{"compound": "underdense amorphous InGaZnO4 of density 4.75 g/cm³", "system": "O atom (bonded to 2 Ga and 1 Zn; 3.65 Å from the defect) at an O vacancy holding two H (charge +2; as one H on metal and a hydroxyl; the missing O was bonded to 1 Ga and 2 Zn; nearest metals Ga at 1.8 Å, Zn at 2.5 Å, Zn at 2.8 Å, In at 3.1 Å and Ga at 3.7 Å)", "method": "r²SCAN", "remark": "not checked against measurements; a learned potential made the glass; without the cell's charged background, about 0.2 eV higher per unit of positive charge; with the core hole its sign may differ", "initial-state O 1s core-level binding energy shift relative to the O average in the defect-free film [eV]": -0.28, "initial-state ΔBE(O 1s) vs. the same atom without the defect [eV]": 0.01}